{"compound": "gaseous GaH(NMe3)", "system": "name: hydrido(trimethylamine)gallium", "method": "ωB97M-V//ωB97X-D3(BJ)", "Ga 4p weight in the hole orbital created by vertical ionization [%]": 38, "Ga 4s weight in the hole orbital created by vertical ionization [%]": 29, "H 1s weight in the hole orbital created by vertical ionization [%]": 25, "residual weight of the vertically ionized orbital after projecting out the occupied free-atom shells [%]": 4, "root-mean-square (RMS) radius of the orbital from which the electron is removed in vertical ionization [Å]": 1.9}
{"compound": "gaseous GaH(AsH3)", "system": "name: (arsine)hydridogallium", "method": "ωB97M-V//ωB97X-D3(BJ)", "Ga 4p weight in the hole orbital created by vertical ionization [%]": 36, "H 1s weight in the hole orbital created by vertical ionization [%]": 31, "Ga 4s weight in the hole orbital created by vertical ionization [%]": 28, "residual weight of the vertically ionized orbital after projecting out the occupied free-atom shells [%]": 4, "root-mean-square (RMS) radius of the orbital from which the electron is removed in vertical ionization [Å]": 1.8}
{"compound": "gaseous GaH(OiPr)", "system": "name: hydrido(isopropoxo)gallium", "method": "ωB97M-V//ωB97X-D3(BJ)", "Ga 4p weight in the hole orbital created by vertical ionization [%]": 32, "Ga 4s weight in the hole orbital created by vertical ionization [%]": 28, "H 1s weight in the hole orbital created by vertical ionization [%]": 16, "O 2p weight in the hole orbital created by vertical ionization [%]": 14, "residual weight of the vertically ionized orbital after projecting out the occupied free-atom shells [%]": 7, "root-mean-square (RMS) radius of the orbital from which the electron is removed in vertical ionization [Å]": 1.8}
{"compound": "gaseous GaH(OEt)", "system": "name: ethoxohydridogallium", "method": "ωB97M-V//ωB97X-D3(BJ)", "Ga 4p weight in the hole orbital created by vertical ionization [%]": 34, "Ga 4s weight in the hole orbital created by vertical ionization [%]": 28, "H 1s weight in the hole orbital created by vertical ionization [%]": 16, "O 2p weight in the hole orbital created by vertical ionization [%]": 14, "residual weight of the vertically ionized orbital after projecting out the occupied free-atom shells [%]": 7, "root-mean-square (RMS) radius of the orbital from which the electron is removed in vertical ionization [Å]": 1.8}
{"compound": "gaseous GaMe(NHtBu)", "system": "name: (tert-butylamido)(methyl)gallium", "method": "ωB97M-V//ωB97X-D3(BJ)", "Ga 4p weight in the hole orbital created by vertical ionization [%]": 34, "Ga 4s weight in the hole orbital created by vertical ionization [%]": 30, "C 2p weight in the hole orbital created by vertical ionization [%]": 14, "H 1s weight in the hole orbital created by vertical ionization [%]": 6, "N 2p weight in the hole orbital created by vertical ionization [%]": 4, "residual weight of the vertically ionized orbital after projecting out the occupied free-atom shells [%]": 7}
{"compound": "gaseous GaMe(NMe2)", "system": "name: (dimethylamido)(methyl)gallium", "method": "ωB97M-V//ωB97X-D3(BJ)", "Ga 4p weight in the hole orbital created by vertical ionization [%]": 38, "Ga 4s weight in the hole orbital created by vertical ionization [%]": 28, "C 2p weight in the hole orbital created by vertical ionization [%]": 16, "N 2p weight in the hole orbital created by vertical ionization [%]": 4, "residual weight of the vertically ionized orbital after projecting out the occupied free-atom shells [%]": 7, "root-mean-square (RMS) radius of the orbital from which the electron is removed in vertical ionization [Å]": 1.8}
{"compound": "gaseous GaH(NMe2)", "system": "name: (dimethylamido)hydridogallium", "method": "ωB97M-V//ωB97X-D3(BJ)", "Ga 4p weight in the hole orbital created by vertical ionization [%]": 44, "Ga 4s weight in the hole orbital created by vertical ionization [%]": 26, "H 1s weight in the hole orbital created by vertical ionization [%]": 14, "N 2p weight in the hole orbital created by vertical ionization [%]": 5, "residual weight of the vertically ionized orbital after projecting out the occupied free-atom shells [%]": 7, "root-mean-square (RMS) radius of the orbital from which the electron is removed in vertical ionization [Å]": 1.7}